rev-vdW-DF2 run on NHNH* on F-precovered Ir(111), 13.6 F nm⁻², A = 1.03 nm² finished: adsorbate net charge from Bader charge analysis = 0.20 e, ΔΦ (after minus before adsorption) = -1.11 eV, highest harmonic wavenumber of the adsorbate = 3291 cm^-1
ωB97M-V//ωB97X-D3(BJ) run on gas-phase dissociation SnMe3(SiH3)⁺ → SnMe3 + SiH3⁺ (remark: not checked against measurements) finished: dissociation energy at 0 K = 2.50 eV
HSE06 + Boltzmann transport with a constant mean free path run on Ba5 Ga5 Sn1 (space group P6̄m2), r²SCAN geometry (remark: the same calculation in r2SCAN missed its lab check; may not be converged) finished: n_H(295 K) from the magnitude of the mean Hall coefficient = 0.679 ×10²² cm⁻³, Hall mobility per nm of mean free path at 295 K = 2.42 cm² V⁻¹ s⁻¹
B2GP-PLYP-D3(BJ)//ωB97X-D3(BJ) run on loss of neutral Mg(OAc) on electron ionization of gaseous Mg(OAc)₂ to leave a rearranged OAc⁺ cation and 2 free electrons (remark: not checked against measurements) finished: thermochemical threshold at 0 K = 13.15 eV
r2SCAN on r2SCAN+rVV10 geometries run on a-Si₃N₄ with 4.3 NH₂ sites and 4.3 NH sites per nm² of surface, C atom (in C6O6W; bonded to O and W; 4.3 Å above the adsorbate-free surface's top heavy atom) of reacted W(CO)6 (inserted into a surface Si-N bond), areal coverage of 0.86 per square nanometer (remark: one small patch, and a learned potential made the glass; the surface is metastable, as it has a lower form; other products may be lower) finished: Bader effective charge of carbon in the ground state = 0.80 e, final-state partial charge on C from Bader analysis, including the charge of the core hole = 0.24 e, change in adsorbate Bader electron population from the ground state to the core-hole state (overestimates electron transfer) = 0.17
PBE0-D3(BJ)//ωB97X-D3(BJ) run on the gas-phase dissociation Mo(NtBu)Br → MoBr + NtBu (remark: not checked against measurements) finished: ΔE_diss(0 K) = 4.44 eV
DFT-PBEsol run on amorphous SiO2 with 4.1 Si-CH3 per nm², band of the symmetric C-H stretch of CH3 bonded to Si (6 modes per cell), 1.5 nm² cell (remark: not checked against measurements; one small patch, and a learned potential made the glass; rough, from few k-points) finished: I_IR per cell (in-plane, x + y) = 10 km/mol
HSE06 on r2SCAN geometries run on In-Zn-O in the amorphous phase (In:Zn at. ratio 1:5), In atom (neighbours O at 2.06, 2.19, 2.21 and 2.28 Å; nearest metal Zn at 2.79 Å; 1.96 Å from the defect) with the most spin in its sphere at an O vacancy (charge +1; the missing O was bonded to 2 In and 2 Zn; nearest metals In at 2.0 Å, Zn at 2.1 Å, In at 2.5 Å, Zn at 2.6 Å and Zn at 3.4 Å) (remark: a learned potential made the glass; it may ionize in a larger cell; this form is never the stable one in HSE06) finished: s-like net spin within the atom's PAW radius = 0.146 electrons, p component of the local spin magnetization in the PAW sphere = 0.071 electrons, l = 2 spin population in the atom's PAW augmentation sphere = 0.005 electrons
ωB97M-V//ωB97X-D3(BJ) run on gaseous BF, name: boron monofluoride finished: energy of the optimised cation relative to the vertically ionised molecule = -0.10 eV
r2SCAN+rVV10 run on Ta_4/MgO(100) (clean surface), most stable cluster geometry obtained, surface reaction not included (remark: this method missed its lab check) finished: energy released per atom when isolated adatoms aggregate into the cluster (positive if exothermic) = 3.09 eV, detachment energy of one atom to an isolated adatom = 5.13 eV, excess energy per atom relative to the bulk metal = 3.27 eV, E_b/n relative to isolated gas-phase atoms (positive = bound) = 5.03 eV, E_2 + E_2 − E_N (adsorbed clusters, N the total number of atoms) = 4.78 eV
HSE06 on r2SCAN geometries (VASP) run on As1 Ga1 (space group F4̄3m), Al substituting for Ga at the (111) coherent twin boundary, rotation-type twin, total supercell charge 0 (remark: not checked against measurements) finished: segregation energy at the site closest to the fault plane (negative = bound) = -0.001 eV, E_seg at the most stable site near the fault, negative for binding = -0.009 eV
LAK on r2SCAN geometries run on low-density amorphous InGaZnO₄ (4.75 g/cm³), In atom (neighbours O at 2.07, 2.15 and 2.23 Å; nearest metal Zn at 3.19 Å; 2.91 Å from the defect) with the most spin in its sphere at an O vacancy holding one H (charge 0; as H on metal; the missing O was bonded to 2 In, 1 Ga and 1 Zn; nearest metals Zn at 2.0 Å, Ga at 2.2 Å, In at 2.6 Å, In at 2.9 Å and Ga at 3.2 Å) (remark: not checked against measurements; a learned potential made the glass; the isotropic part lacks core polarization; this form is never the stable one in HSE06) finished: isotropic hyperfine constant A_iso of ¹¹⁵In = 7085 MHz, ¹¹⁵In hyperfine interaction along the principal axis of weakest coupling = 6993 MHz, ¹¹⁵In hyperfine interaction along the principal axis of second-strongest coupling = 6996 MHz, A_max(¹¹⁵In) (hyperfine principal value of largest magnitude) = 7264 MHz
DD-RSH-CAM run on β-Ga₂O₃, substitutional cerium impurity at the gallium site (CeGa), 4i site, CN = 6 (O), mean d = 2.00 Å (remark: not checked against measurements) finished: zero-phonon line energy E_ZPL for capture of a hole by the defect with charge 0 = 4.37 eV, reorganisation energy λ for hole capture by a centre of charge 0 = 1.28 eV, mean phonon energy of the q → q + 1 hole-capture transition with q = 0 = 74 meV, HR factor S, lower limit (h⁺ capture, charge state 0) = 17.2, classical hole capture barrier (q = 0) = 1.86 eV, PL band maximum ħω_max for radiative capture of a VBM hole in charge state 0 = 3.09 eV
transition-state theory on PBE0-D3(BJ) on r2SCAN+rVV10 geometries run on Si₂₈B₆P₄O₇₅ model of BPSG with three B and two P for every 14 Si, one N2 molecule (remark: not checked against measurements; the glass is a bond-switching model; uncertain by an order of magnitude or more; a real film may be far more permeable) finished: log10 of the permeation coefficient in mol/(m·s·Pa) (low-pressure limit, 25 °C, median of 5 cells) = -32.3, log10 of the permeation coefficient in mol/(m·s·Pa) (low-pressure limit, 200 °C, median of 5 cells) = -25.8, log10 of the permeation coefficient in mol/(m·s·Pa) (low-pressure limit, 400 °C, median of 5 cells) = -22.5, log10 of the permeation coefficient in mol/(m·s·Pa) (low-pressure limit, 900 °C, median of 5 cells) = -19.0
ωB97M-V//ωB97X-D3(BJ) run on the gas-phase dissociative ionization e⁻ + LaCp2 → LaCp⁺ + Cp + 2 e⁻ (remark: not checked against measurements) finished: thermochemical threshold at 0 K = 9.01 eV
a collision-limit estimate on ωB97M-V//PBE0-D3(BJ) run on gas-phase reaction Ru(CO)4(py) → Ru(CO)4 + pyridine, py: pyridine (remark: not checked against measurements) finished: log10(k∞,max/s⁻¹) at 200 °C = 7.0, log10(k∞,max/s⁻¹) at 300 °C = 9.0, log10(k∞,max/s⁻¹) at 400 °C = 10.4
CCSD(T)//ωB97X-D3(BJ) run on gas-phase ion-pair formation e⁻ + AlMe2Et → AlMe2⁺ + C2H5⁻ + e⁻ (remark: not checked against measurements) finished: thermochemical threshold at 0 K = 9.70 eV
r2SCAN+rVV10 run on (2×1)-reconstructed Si(100) carrying one Cl on every dimer atom, etch step (*Si)SiCl3 + HCl(g) → *SiH + SiCl4(g) (HCl breaking the last Si-Si back bond; once the site has reacted with 2 HCl), cell area 1.18 nm² (remark: includes the strain of a crowded layer) finished: ZPE correction to the adsorption energy before reaction = 0.02 eV
a collision-limit estimate on ωB97M-V//PBE0-D3(BJ) run on the gas-phase reaction BMe2(nBu) → BMe2 + nBu (remark: not checked against measurements) finished: log10(k∞,max/s⁻¹) at 200 °C = -27.0, log10(k∞,max/s⁻¹) at 300 °C = -18.7, log10(k∞,max/s⁻¹) at 400 °C = -12.9
DFT-PBEsol run on t-HfO₂ (space group P42/nmc) with 12.5% Ce placed in adjacent cation planes in turn, the planes perpendicular to c of the polar phase, Hf₂₈Ce₄O₆₄ cell at its equilibrium lattice parameters (remark: not checked against measurements; the tetragonal cell is distorted, and is tetragonal only on average) finished: average high-frequency dielectric constant ε_∞ = 5.56
DFT-r2SCAN run on Ru1 Ti1 (space group Pm3̄m), neutral titanium vacancy (VTi) (remark: not checked against measurements) finished: formation energy referenced to bulk Ti = 3.86 eV
r2SCAN+rVV10 run on bare W(110), reaction Mo(CO)6 → Mo(CO)5* + CO* at a full inhibitor layer of trimethylamine (bound by NMe3 → C3H8N* + ½ H2; 3.4 per nm²), 1.48 nm² cell (remark: other bonds change too; the inhibitors move aside, over an unknown barrier) finished: Bader net atomic charge of the reacting Mo at the saddle point = 1.24 e, Bader net atomic charge of the reacting C at the saddle point = -0.38 e
optB88-vdW//rev-vdW-DF2 run on the reaction BH3* → BH2* + H* on Rh(111) precovered with 23.8 B per nm², 1.01 nm² cell (remark: the same calculation in rev-vdW-DF2 missed its lab check on clean surfaces' barriers; the surface itself rearranges; the layer rearranges into a lower form than its reference; an adsorbed state may be short-lived; the layer has a lower arrangement that the search missed; counts from the reactant's rearranged layer; the top may be too high, as its layer is in a higher form than the reactant's) finished: reaction barrier measured from the adsorbed reactant = 0.45 eV, reverse barrier height, E_b,rev, from products at infinite separation on the surface = 0.38 eV
transition-state theory on optB88-vdW//r2SCAN+rVV10 run on bare Ru(0001), HfI4 adsorbed on a full inhibitor layer of aniline (bound by aniline → C6H6N* + ½ H2; 1.9 per nm²), less one molecule per cell,, 1.57 nm² cell, gas at 10 Pa (remark: not checked against measurements; with estimated vibrations) finished: log10 θ_eq of the intact molecule at 250 °C, neglecting reactions = 0.0